indium gallium aluminum nitride InGaAlN3 (P21), (001)-oriented surface, 14.7 Å thick film
functional: DFT-r2SCAN
remark: doubtful: it includes the strain energy of another functional's geometry
surface energy per unit area: 2.13 J/m²

ordered Ta0.5Nb0.5Tc (Fm-3m), (110)-oriented surface, 9.0 Å thick film
functional: DFT-PBEsol
remark: doubtful: it includes the strain energy of another functional's geometry
surface energy per unit area: 3.21 J/m²

B2 RuSc (Pm-3m), (110)-oriented surface, 4.5 Å thick film
functional: DFT-PBEsol
remark: doubtful: it includes the strain energy of another functional's geometry
surface energy per unit area: 2.19 J/m²

OTe2Y2 (P-6m2), (11-20)-oriented surface, 6.0 Å thick film
functional: SevenNet-0 (machine-learned potential)
surface energy per unit area: 0.46 J/m²

Au-Ag compound AuAg (R-3m), (11-20)-oriented surface, 7.3 Å thick film
functional: EAM (force field)
surface energy per unit area: 1.14 J/m²

TaNbN2 (P-6m2), (11-20) surface, 7.4 Å film
functional: PET-OMAD-S (machine-learned potential)
surface energy per unit area: 2.57 J/m²

TiMoN2 (P-3m1), (10-10) surface, 4.9 Å film
functional: AM05
remark: doubtful: it includes the strain energy of another functional's geometry
surface energy per unit area: 2.22 J/m²

SiC (P63/mmc), (10-10) surface, 12.4 Å film
functional: DFT-r2SCAN
remark: doubtful: it includes the strain energy of another functional's geometry
surface energy per unit area: 3.30 J/m²
measured: SiC (phase not stated): mean surface energy = 2.8 J/m² (ceramic)

ordered Sn0.5Ge0.5O2 (Cmmm), (010)-oriented surface, 13.3 Å thick film
functional: DFT-PBEsol
remark: doubtful: it includes the strain energy of another functional's geometry
surface energy per unit area: 1.11 J/m²

ordered Si0.5Sn0.5 (P63/mmc), (11-20)-oriented surface, 7.6 Å thick film
functional: DFT-PBE
remark: doubtful: it includes the strain energy of another functional's geometry
surface energy per unit area: 0.57 J/m²

rutile TiO2 (P42/mnm), (001) surface, 7.4 Å film
functional: DFT (LDA)
remark: doubtful: it includes the strain energy of another functional's geometry
surface energy per unit area: 2.10 J/m²
measured: TiO2 (rutile, P42/mnm): mean surface energy = 2.2 J/m² (anhydrous surface)

CsCl-type AlIr, (110)-oriented surface, 16.9 Å thick film
functional: SevenNet-0 (machine-learned potential)
surface energy per unit area: 1.73 J/m²